Cu3/Ta(110), most stable isomer lying flat on the surface by r²SCAN+rVV10 → closest Cu···Cu contact within the cluster 2.60 angstrom, shortest interatomic distance to Ta in the surface 2.55 angstrom, net Bader charge of the cluster -1.27 e, net spin magnetisation of the cluster by Hirshfeld partitioning 0.0 Bohr magnetons, cluster–substrate binding energy excluding the relaxation of the detached cluster (positive = bound) 9.61 eV
cluster of 6 Cu atoms on the clean β-Si₃N₄(0001) surface, most stable three-dimensional or standing geometry by r²SCAN+rVV10 (remark: the surface is metastable, as it has a lower form) → closest Cu···Cu contact within the cluster 2.34 angstrom, shortest interatomic distance to N in the surface 1.91 angstrom, net Bader charge of the cluster 1.21 e, net spin magnetisation of the cluster by Hirshfeld partitioning 0.0 Bohr magnetons, cluster–substrate binding energy excluding the relaxation of the detached cluster (positive = bound) 12.59 eV
4-atom Cu cluster on the bare RuO₂(110) surface, most stable three-dimensional or standing geometry by DFT (PBEsol) (remark: the slab's magnetism may be an artefact) → closest Cu···Cu contact within the cluster 2.29 angstrom, shortest interatomic distance to O in the surface 1.85 angstrom, net Bader charge of the cluster 1.22 e, net spin magnetisation of the cluster by Hirshfeld partitioning 0.0 Bohr magnetons, cluster–substrate binding energy excluding the relaxation of the detached cluster (positive = bound) 6.35 eV
6-atom Cu cluster on bare bixbyite In2O3(111), most stable isomer lying flat on the surface by r²SCAN+rVV10 → closest Cu···Cu contact within the cluster 2.35 angstrom, shortest interatomic distance to O in the surface 1.89 angstrom, net Bader charge of the cluster 0.83 e, net spin magnetisation of the cluster by Hirshfeld partitioning 0.4 Bohr magnetons, cluster–substrate binding energy excluding the relaxation of the detached cluster (positive = bound) 6.51 eV
a 5-atom Cu cluster on bare ZrN(100), lowest flat-lying form by r²SCAN+rVV10 (remark: the flat form isn't level) → closest Cu···Cu contact within the cluster 2.33 angstrom, shortest interatomic distance to N in the surface 1.93 angstrom, net Bader charge of the cluster -1.08 e, net spin magnetisation of the cluster by Hirshfeld partitioning 0.0 Bohr magnetons, cluster–substrate binding energy excluding the relaxation of the detached cluster (positive = bound) 7.14 eV
Cu5/Ir(111), most stable isomer lying flat on the surface by r²SCAN+rVV10 → closest Cu···Cu contact within the cluster 2.50 angstrom, shortest interatomic distance to Ir in the surface 2.49 angstrom, net Bader charge of the cluster 0.86 e, net spin magnetisation of the cluster by Hirshfeld partitioning 0.0 Bohr magnetons, cluster–substrate binding energy excluding the relaxation of the detached cluster (positive = bound) 11.07 eV
cluster of 6 Cu atoms on Si(111) terminated by a single H on each top Si atom, most stable isomer lying flat on the surface by r²SCAN+rVV10 → closest Cu···Cu contact within the cluster 2.37 angstrom, shortest interatomic distance to H in the surface 1.63 angstrom, net Bader charge of the cluster 0.06 e, net spin magnetisation of the cluster by Hirshfeld partitioning 0.0 Bohr magnetons, cluster–substrate binding energy excluding the relaxation of the detached cluster (positive = bound) 4.20 eV
a 4-atom Cu cluster on bare WC(0001), ending in W, lowest heaped or upright form by r²SCAN+rVV10 → closest Cu···Cu contact within the cluster 2.38 angstrom, shortest interatomic distance to W in the surface 2.50 angstrom, net Bader charge of the cluster -0.72 e, net spin magnetisation of the cluster by Hirshfeld partitioning 0.0 Bohr magnetons, cluster–substrate binding energy excluding the relaxation of the detached cluster (positive = bound) 9.11 eV